{"compound": "the reaction hfac* + HCOOH* → Hhfac* + HCOO* on Ir(100)", "system": "Hhfac: hexafluoroacetylacetone (enol), hfac: hexafluoroacetylacetonate", "method": "optB88-vdW//rev-vdW-DF2", "remark": "the same calculation in rev-vdW-DF2 missed its lab check", "activation barrier from the separately adsorbed reactants [eV]": 0.13}
{"compound": "the reaction CH2CH(CH)O* + O* → CHCH(CH)O* + OH* on Rh(100)", "method": "rev-vdW-DF2", "remark": "this method missed its lab check", "activation barrier from the separately adsorbed reactants [eV]": 1.15}
{"compound": "reaction Zr(C2H5)Cp2Cl* + H* → ZrCp2Cl* + C2H6* on Al-terminated D023-ZrAl3(110)", "method": "r2SCAN+rVV10//rev-vdW-DF2", "remark": "the same calculation in rev-vdW-DF2 missed its lab check; a lower minimum lies just before the saddle", "activation barrier from the separately adsorbed reactants [eV]": 0.71}